Compound & Space group & System & Theory & Remark & Formation energy [eV/atom] & experiment \\
\hline
Ru4PtNi3 & P4/mmm & - & PET-OMat-S (machine-learned potential) & - & 0.14 & - \\
Zn5HgSe5Te & P3m1 & - & PET-OMat-S (machine-learned potential) & - & -0.56 & - \\
Hf2ZrCN2 & C2 & ordered, space group C2 & PW91 & doubtful: it includes the strain energy of another functional's geometry & -1.58 & - \\
TiSi3C4 & P-4m2 & - & optB86b-vdW & doubtful: it includes the strain energy of another functional's geometry & -0.18 & - \\
Tm4Ni13C4 & Cmmm & - & PBE & - & -0.36 & - \\
α-quartz silica & - & - & PBE & doubtful: it includes the strain energy of another functional's geometry & -2.79 & formation enthalpy = -3.146 eV/atom (alpha quartz, single crystal, 298.15 K) \\
AuAg3 & P-6m2 & - & AM05 & - & -0.02 & - \\
Sn2Ge5C & P3m1 & - & PBEsol & - & 0.33 & - \\